DFT results

r2SCAN+rVV10 gives cubic LaNa3O3 (Pm-3m, #221) a G of 44 GPa and a Young's modulus of 112 GPa. r2SCAN+rVV10 predicts that CaBi3O6 (R-3) has an average volume per atom of 15.8 Å^3/atom. r2SCANh gives Ag24BiO4(PO4)7 (I23) a ρ_calc of 6.61 g/cm^3 and a signed distance to the hull of all other phases (positive above) of 26 meV per atom. r2SCAN gives the (100) surface of Ag16InB15Se32 (I-4) (remark: perhaps lowered by a distortion) a γ_surf of 0.48 J/m^2. r2SCAN predicts that orthorhombic TaNd3O7(011) surface (C222_1, #20) has a γ_surf of 0.94 J/m^2. r2SCAN+D4 predicts that trigonal Li2TeCl6 (P-31m, #162) has a G of 9 GPa and a Young's modulus of 22 GPa. r2SCAN gives L12 Rh3Ta a formation energy from the elements of -0.65 eV per atom. r2SCAN gives a neutral Ga vacancy defect (VGa) in tetragonal GaNaTe2 (I4/mcm, #140) a vacancy-induced Δμ_tot of 1 μB. r2SCAN predicts that tetragonal NiZrGe2 (P4/nmm, #129) (remark: the magnetic order is undecided) has a magnetic moment of 0.15 Bohr magnetons per atom. HSE06 gives β-zirconium molybdate a calculated energy band gap of 4.40 eV. a hydrogen-like model (on r2SCAN+rVV10's band mass) gives Zn replacing Ga (ZnGa) in luzonite-type GaIn3As4 (P-43m, #215) (remark: a hydrogen-like estimate) an acceptor transition level relative to the valence band maximum of 0.03 eV and a depth ΔE of the deepest defect level from the closer of Ec and Ev of 0.03 eV. r2SCAN predicts that orthorhombic Ni3Fe5(021) surface (Cmmm, #65) has a workfunction of 4.86 eV. r2SCAN predicts that Hg3ZnS4 (P-43m) has a magnetic moment of 0.00 Bohr magnetons per atom. HSE06 predicts that cubic SnSb12O20 (I23, #197) has a smallest vertical energy difference, up to 5 eV, between the electron band and the next band near the conduction band edge in HSE06 of 0.20 eV. LDA gives the (131) surface of Zr3ZnO (Cmcm) a γ_surf of 1.97 J/m^2. r2SCAN gives hexagonal CdCuSm (P-62m, #189) a ρ_calc of 8.39 g/cm^3, a signed distance to the hull of all other phases (positive above) of 4 meV per atom and a DOS at EF of 0.75 per eV per atom. r2SCAN predicts that orthorhombic MoHfN2 (Pnma, #62) has a bulk modulus B0 of 306 GPa. HSE06 predicts that As2TeSe2 (P21/c) has a calculated minimum direct band gap of 1.85 eV and a calculated Eg (with SOC) of 1.62 eV. Experiment gives As2TeSe2 (amorphous) an optical gap of 1.01 eV (optical absorption edge). r2SCAN gives orthorhombic AlAuMg2 (Cmcm, #63) a magnetic moment of 0.00 Bohr magnetons per atom. r2SCAN+rVV10 gives rhombohedral SrHfB2O6 (R-3, #148) a splitting between the lowest and next conduction bands at the conduction band minimum of 0.60 eV, a closest approach in energy of the top valence band to the next lower band around the VBM of 0.29 eV, a minimum eigenvalue of the hole effective-mass tensor of 1.72 m_e, a mh* along the heaviest direction of 3.93 m_e, a splitting between the spin-up and spin-down valence band maxima of 0.00 eV and an energy separation between the highest and second-highest valence bands at the VBM k-point of 0.52 eV. r2SCAN, against HSE06's band edges gives interstitial S in Hf7SiO16 (P1) a donor CTL below the CB minimum of 3.66 eV, an acceptor transition level relative to the valence band maximum of 2.98 eV and a depth ΔE of the deepest defect level from the closer of Ec and Ev of 2.98 eV. r2SCAN+rVV10 predicts that rhombohedral Be2PbK2F8 (R-3m, #166) has a formation energy from the elements of -3.26 eV per atom. r2SCAN predicts that monoclinic Ta16PbSr7O48(001) surface (Cm, #8) has a γ_surf of 1.27 J/m^2. G0W0 from r2SCAN predicts that rhombohedral Ba6SrZrB6O18 (R-3, #148) has a one-shot GW band gap of 7.02 eV.